First-principles data

- cubic CsPbF3 (Pm-3m), +1% uniaxial strain along [001], other dimensions held: GGA-PBEsol energy relative to the unstrained cell 0.377 meV/atom, uniaxial stress, positive in tension 0.886 GPa